r2SCAN with the RPA's correction gives a neutral Ni vacancy in L11 NiCu an energy of a vacancy of Ni with the RPA's correction of 1.44 eV.